[r2SCAN ΔSCF on r2SCAN+rVV10 geometries] AlN(10-10), with one NH2 on each top Al and one H on each top N, surface N atom (bonded to 2 H and Al, and to Ga of the adsorbate; donating 2 H bonds to N; 0.1 Å above the adsorbate-free surface's top heavy atom) beside intact adsorbed GaMe3, coverage 1.08 per nm² (remark: its lab check passed, but had no case like this): N 1s core ionization energy (relative to the vacuum level of the surface with no adsorbate, calibrated using one experimental peak) = 402.55 eV, N 1s CLS relative to the substrate component = 1.68 eV, N 1s CLS in the initial-state approximation, relative to the substrate peak = 0.85 eV, ΔBE_final(N 1s) vs. substrate peak = 0.83 eV
[rev-vdW-DF2] pristine Ta-terminated θ-TaN (0001) surface, ordered monolayer of the phosphonic acid C12H27O3P (R-PO(OH)2 → RPO3H* + ½ H2, R = dodecyl), 3.84 × 10¹⁴ molecules/cm², 2 per cell (remark: not checked against measurements): bare-surface work function Φ0 = 5.30 eV
[optB88-vdW//rev-vdW-DF2] Zr(C2H5)Cp2Cl adsorbed on Al-terminated D023-ZrAl3(110) (remark: the same calculation in rev-vdW-DF2 missed its lab check): formation energy referenced to solid Zr and gas-phase CH4, HCl and H2 = 8.16 eV
[r2SCAN ΔSCF] ZB InP, defect pair of N substituting for P and Cd substituting for In, charge -1, atom: N with 3 In at 2.20 to 2.21 Å and 1 Cd at 2.30 Å, part of the defect (remark: such values missed their lab check; one k-point can split like atoms by about 0.3 eV): ΔEB(N 1s) relative to N_P (q = 0) = -0.55 eV, initial-state contribution to the N 1s core-level shift relative to substitutional N on the P site in charge state 0 = -0.58 eV, N 1s XPS shift due to final-state effects (referenced to nitrogen substituting for phosphorus in the 0 charge state) = 0.03 eV
[rev-vdW-DF2] Al(Me-amd)(C2H5)* → Al(Me-amd)* + C2H5* on the Al/Ru-terminated RuAl(110) surface, Me-amd: N,N'-dimethylacetamidinate (remark: this method puts whole depositions too far uphill): reaction energy relative to isolated adsorbed species, without coadsorbate interactions = -0.12 eV
[PBE0-D3(BJ)//ωB97X-D3(BJ)] the gas-phase ion-pair formation e⁻ + Cu(nacnac)(N2) → Cu(N2)⁻ + nacnac⁺ (rearranged) + e⁻, nacnac: N,N'-dimethyl-2,4-pentanediiminato (remark: not checked against measurements): thermodynamic threshold energy at 0 K = 7.24 eV
[ωB97X-D3(BJ)] gas-phase abstraction Ru(EtCp)(dmpd) + F → Ru(CH3C(CH2)CHC(CH2)CH2)(EtCp) + HF, dmpd: 2,4-dimethylpentadienyl: molar reaction entropy ΔrS at T = 298 K and p = 1 bar = 24.8 J/(mol K), ΔZPE of reaction = -12.1 kJ mol⁻¹
[DFT-LDA] 2D GeS (monolayer, SnS prototype), at -2% strain along the armchair axis with the other axis held, in a form that is relaxed from a start with the two planes slid opposite ways, and the metals close together between the chalcogens, on the polar form's lattice (remark: not checked against measurements; the gap closes, so it's sensitive to the k-mesh): ΔE vs. the polar structure = 175.16 meV per 4-atom cell
[r2SCAN+rVV10//rev-vdW-DF2] reaction SiH2Cl2* → SiHCl2* + H* on Si-terminated MnP-type RhSi(011) (axes b < a < c) precovered with 4.4 PF3 per nm², in-plane cell area 1.58 nm² (remark: not checked against measurements): reaction energy relative to isolated adsorbed species, without coadsorbate interactions = -0.45 eV
[HSE06 on r2SCAN geometries] a-GaZnO (Ga:Zn = 1:1), O atom (bonded to 1 Ga and 3 Zn; 3.68 Å from the defect) at an O vacancy with one H 2.2 Å away (charge -1; as H on metal; the missing O was bonded to 1 Ga and 3 Zn; the metals nearest to the vacant site are Ga at 1.5 Å, Zn at 1.7 Å, Zn at 1.8 Å, Zn at 2.0 Å and Ga at 3.3 Å) (remark: such values missed their lab check; a learned potential made the glass; metals trap two of the electrons): oxygen-17 quadrupolar coupling C_Q = 1.69 MHz
[r2SCAN meta-GGA] a Ga dangling bond (backed by two As and one O) near the interface of Al2O3 on cation-terminated In0.5Ga0.5As(001), 0.5 Å into the In0.5Ga0.5As from interface 1, the upper cation-terminated (001) face of In0.5Ga0.5As against Al2O3, total charge 0, reaction: among the atoms of Ga• + HCl, a step that breaks As-In, In-O, O-Al and Cl-H and forms In-O, In-Cl, Ga-H and Al-O (remark: one path at one site in one model; a more direct path may be much lower; an end point may not be fully relaxed; the reactants have a lower arrangement; not checked against measurements): forward reaction barrier = 0.13 eV
[PBEsol (partly with r2SCAN force constants) + T-matrix and Boltzmann transport] zinc-blende InAs, Gd substituting for In, charge state q = 0 (remark: the same calculation in r2SCAN missed its lab check; the host's gap nearly or wholly closes in this functional): lattice thermal conductivity at 300 K for a defect concentration of 1 × 10¹⁷ cm⁻³ = 20.7 W m-1 K-1, 300 K lattice thermal conductivity at a defect density of 1E18 cm-3 = 20.2 W m-1 K-1, kL (300 K, defect conc. 1e19 cm⁻³) = 17.1 W m-1 K-1, κ_latt(300 K) at a defect concentration of 1×10²⁰ cm⁻³ = 10.5 W m-1 K-1, lattice thermal conductivity κL (300 K, 1e21 defects/cm³) = 5.04 W m-1 K-1
[LAK] WNi4 (I4/m, No. 87) (remark: not checked against measurements): ballistic conductance per unit area across the (001) plane = 0.755 ×10¹⁵ S/m², ballistic conductance per unit area across the (100) plane = 0.524 ×10¹⁵ S/m², ballistic conductance per unit area across the (110) plane = 0.525 ×10¹⁵ S/m², ballistic conductance per unit area across the (101) plane = 0.696 ×10¹⁵ S/m², ballistic conductance per unit area across the (111) plane = 0.670 ×10¹⁵ S/m², orientation-averaged ballistic conductance per unit area = 0.606 ×10¹⁵ S/m²
[RPBE//rev-vdW-DF2] CH2C(C)CH adsorbate on Al/Cu-terminated η2-CuAl(001) slab (axes b < c < a) (remark: the same calculation in rev-vdW-DF2 missed its lab check): formation energy referenced to gas-phase CH4 and H2 = 6.87 eV
[r2SCAN meta-GGA] zinc-blende AlAs, defect pair of a H interstitial and O substituting for As, in the q = 0 charge state (remark: such values missed their lab check, which had only other elements; one k-point can split like atoms by about 0.3 eV): Al 2p EB(defective) − EB(pristine) in the initial-state picture for an atom 1.5 Å from the defect centre = 0.84 eV, initial-state ΔEB(Al 2p), defective minus perfect crystal, for a single atom 2.5 Å from the defect centre (lower signed value of 2 site types there) = 0.03 eV, Al 2p BE(defective) − BE(pristine), initial state only, 2-atom mean for the higher-valued of 2 kinds of site at 2.5 Å from the defect centre = 0.59 eV, mean initial-state Al 2p binding energy shift of 2 atoms at 4.3 Å from the defect centre, relative to the pristine crystal = -0.08 eV, mean initial-state Al 2p binding energy shift of 2 atoms at 4.8 Å from the defect centre, relative to the pristine crystal = -0.10 eV
[r2SCAN meta-GGA] a-In–Ga–Zn–O with cation ratio In:Ga:Zn = 1:4:1, O atom (neighbours Ga at 1.82 Å (which has 3 O), Ga at 1.86 Å (5 O), Zn at 2.02 Å (5 O); 2.86 Å from the defect) at interstitial H (charge -1; as H on metal; nearest metals Ga at 1.6 Å, Zn at 1.8 Å, Ga at 2.8 Å, Ga at 2.9 Å and In at 3.1 Å) (remark: not checked against measurements; a learned potential made the glass; usually not the lowest form at this charge; includes a lasting rearrangement of the glass; without the cell's charged background, about 0.2 eV higher per unit of positive charge; with the core hole its sign may differ): O 1s binding energy shift in the initial-state approximation, relative to the O mean in the pristine film = -0.60 eV, initial-state oxygen 1s core-electron binding energy minus that of the same atom without the defect = -0.67 eV
[PW6B95-D3(BJ)//ωB97X-D3(BJ)] the gas-phase oxidative addition Mo(CH2CHCHCH2)2 + H2 → MoH2(CH2CHCHCH2)2 (remark: the same calculation in ωB97M-V missed its lab check on transition metals' reaction enthalpies): enthalpy of reaction at 298 K = -103.8 kJ mol⁻¹
[r2SCAN meta-GGA] corundum (Al2O3), defect pair of Si substituting for Al and N substituting for O, in the q = -2 charge state (remark: such values missed their lab check): O 1s EB(defective) − EB(pristine) in the initial-state picture for an atom 3.5 Å from the defect centre = -1.09 eV, O 1s EB(defective) − EB(pristine) in the initial-state picture for an atom 3.6 Å from the defect centre = -0.89 eV
[LAK on r2SCAN geometries] a-InGaO (In:Ga = 1:2), O atom (bonded to 2 In and 1 Ga at 1.80 to 2.11 Å), undefected host, quenched structure no. 8 (remark: such values missed their lab check; a learned potential made the glass): oxygen-17 quadrupolar coupling C_Q = 5.58 MHz
[B3LYP-D4/C-PCM] the first intermediate in the aqueous cleavage of the Ge-O bond of Ge(OH)F2-OSiH3 (a cluster model of SiGe's oxide) by HF, 3 further explicit waters, etchant at 1 mol/L, associative path; at this point: adduct: r(Ge–O_leaving) = 1.792 angstrom
[LAK on r2SCAN geometries] a-InZnO (In:Zn = 1:1), O atom (bonded to 2 In and 2 Zn; 2.83 Å from the defect) at interstitial H (charge +1; as a hydroxyl; nearest metals In at 2.6 Å, In at 2.7 Å, In at 2.8 Å, Zn at 3.0 Å and In at 3.1 Å) (remark: such values missed their lab check; a learned potential made the glass): oxygen-17 quadrupolar coupling C_Q = -1.89 MHz
[HSE06 hybrid DFT] Si2N2O (Cmc21, No. 36), defect pair of F substituting for O and F substituting for O, charge -1, spin 1/2, about Cs symmetry, nucleus: Si with 1 O at 1.64 Å and 3 N at 1.72 to 1.73 Å, 3.03 Å from the atom with the most spin, mean of 2 alike (remark: this charge is never the stable one; the isotropic part lacks core polarization): ²⁹Si Fermi contact term = -28.3 MHz, ²⁹Si anisotropic hyperfine parameter b (with A∥ = a + 2b) = -1.66 MHz
[HSE06 hybrid DFT] diamond cubic Si, defect pair of a Cr interstitial and substitutional Au, charge -1, spin 2, about Cs symmetry, nucleus: Si with 4 Si at 2.31 to 2.36 Å, 4.8 Å from the atom with the most spin, mean of 2 alike (remark: sensitive to the k-mesh; the isotropic part lacks core polarization): ²⁹Si Fermi contact term = -7.24 MHz, ²⁹Si anisotropic hyperfine parameter b (with A∥ = a + 2b) = -0.08 MHz
[PBEsol on r2SCAN+rVV10 geometries] (001) slab in vacuum with 4 cation layers cleaved from bulk α-PbO2-type GeO2 (space group Pbcn), indices defined for lattice constants 4.3, 5.3, 4.8 Å, nothing adsorbed (remark: not checked against measurements): E_surf (mean of both faces) = 1.22 J m-2, E − E_bulk(rutile, P42/mnm) = 535.7 meV per cation